Calculated properties

According to r²SCAN+rVV10, rhombohedral TaSn2S6 (R-3) has an energy of formation of -0.78 eV/atom.

According to rev-vdW-DF2, monoclinic Mg2CdCl6 (C2/m) has an energy of formation of -1.78 eV/atom.

At the MS-PBEl level, orthorhombic MnFePtNi (Imm2) (remark: doubtful: it includes the strain energy of another functional's geometry) shows an energy of formation of -0.22 eV/atom.

According to DFT (PBEsol), trigonal Cd6S2SeTe3 (P3m1) has an energy of formation of -0.45 eV/atom.

According to HSE06 hybrid DFT, orthorhombic ZrTi5AlAs2 (Amm2) has an energy of formation of -0.69 eV/atom.

At the LAK level, hexagonal Zr4MoN3 (P63/mmc) (remark: doubtful: it includes the strain energy of another functional's geometry) shows an energy of formation of -1.26 eV/atom.

According to MS2, tetragonal VFe (P4/nmm) (remark: doubtful: it includes the strain energy of another functional's geometry) has an energy of formation of -0.14 eV/atom.

According to PET-MAD-S 1.6 (machine-learned potential), tetragonal Fr2NaLiTe2 (P-4m2) has an energy of formation of -1.16 eV/atom.

According to HSE06 hybrid DFT, triclinic Cr2TaNb2N5 (P1) (remark: doubtful: it includes the strain energy of another functional's geometry) has an energy of formation of -0.85 eV/atom.

At the rev-vdW-DF2 level, hexagonal FePtSi (P63/mmc) shows an energy of formation of -0.35 eV/atom.

At the HSE06 hybrid DFT level, tetragonal Sr2Hg3ZnGa4 (P-4m2) shows an energy of formation of -0.37 eV/atom.

According to DFT-LDA, tetragonal Cu4Si (I4/m) (remark: doubtful: it includes the strain energy of another functional's geometry) has an energy of formation of -0.06 eV/atom.

According to RPA@r²SCAN, orthorhombic NbWPtCu (Pmm2) has an energy of formation of -0.11 eV/atom.

At the r2SCAN meta-GGA level, monoclinic K2Ag2TiS4 (C2) shows an energy of formation of -1.04 eV/atom.

According to vdW-DF2, rhombohedral In4AlP4Sb (R3m) (remark: doubtful: it includes the strain energy of another functional's geometry) has an energy of formation of -0.20 eV/atom.

According to DFT (PBEsol), orthorhombic Mn2Fe4PdNi5 (Pmm2) has an energy of formation of 0.01 eV/atom.

At the DFT (PBEsol) level, hexagonal NiCoPd3Al (P-6m2) shows an energy of formation of -0.23 eV/atom.

At the MACE-MPA-0 (machine-learned potential) level, tetragonal Pb2HfSnO6 (P4/mmm) shows an energy of formation of -2.11 eV/atom.

At the DFT (PBEsol) level, rhombohedral Ge4SO7 (R3) shows an energy of formation of -1.20 eV/atom.

At the DFT-LDA level, tetragonal Cs2MgH4 (I4/mmm) shows an energy of formation of -0.40 eV/atom.

According to DFT-LDA, monoclinic ZnCd5Se3Te3 (Pm) (remark: doubtful: it includes the strain energy of another functional's geometry) has an energy of formation of -0.40 eV/atom.

At the r2SCAN meta-GGA level, Os6BSi2 (P-62m) shows an energy of formation of 0.06 eV/atom.

According to r2SCAN meta-GGA, ZrSi7C3Ge5 (R3m) has an energy of formation of 0.22 eV/atom.

At the DFT (PBEsol) level, rhombohedral CsReF6 (R-3) shows an energy of formation of -2.41 eV/atom.

At the r2SCAN meta-GGA level, trigonal Zr2Hf2PtSe10 (P3m1) (remark: doubtful: it includes the strain energy of another functional's geometry) shows an energy of formation of -1.35 eV/atom.

At the DFT (PBEsol) level, trigonal VMoP2 (P3m1) shows an energy of formation of -0.82 eV/atom.

At the SevenNet-0 (machine-learned potential) level, CdSnP2 (Amm2) shows an energy of formation of -0.07 eV/atom. As measured, CdSnP2 (I-42d) has a formation enthalpy of -89.8 kJ/mol.

At the MACE-MPA-0 (machine-learned potential) level, orthorhombic Ta3W3Mo2 (Immm) shows an energy of formation of -0.12 eV/atom.

At the DFT (PBEsol) level, tetragonal TaNbCo4Mo2 (P-4m2) shows an energy of formation of 0.16 eV/atom.

According to r2SCAN meta-GGA, Ti3Rh2Cu2Al (Pmm2) (remark: doubtful: it includes the strain energy of another functional's geometry) has an energy of formation of -0.41 eV/atom.

According to MS0, Na4Al3Ge (Pmm2) (remark: doubtful: it includes the strain energy of another functional's geometry) has an energy of formation of 0.07 eV/atom.

At the BLYP level, hexagonal HfPtSi (P-62m) shows an energy of formation of -0.88 eV/atom.